crystal; symmetry; system; theory; defect formation energy for a midgap Fermi level, minimized over the allowed atomic chemical potentials [eV]
triclinic TaCuS3; P-1; hydrogen interstitial; the study of a defect (r2SCAN, against HSE06's band edges); 0.51
orthorhombic BeZn3Te4; Pmn2_1; hydrogen interstitial; the study of a defect (r2SCAN+rVV10, against HSE06's band edges); 1.61